Calculated properties

[DFT (PBEsol)] ordered In0.5Al0.5Te (space group #140): shear modulus (Hill average) = 18.58 GPa, Young's modulus (Hill average) = 45.76 GPa, Poisson's ratio (Hill average) = 0.232, longitudinal speed of sound in a polycrystal = 3.057 km/s, transverse speed of sound in a polycrystal = 1.806 km/s, elastic Debye temperature = 194.0 K
[hybrid DFT (HSE06)] HfZrAuCu (space group Cmm2): density of states within about 0.4 eV of the Fermi level = 0.431 states/eV per atom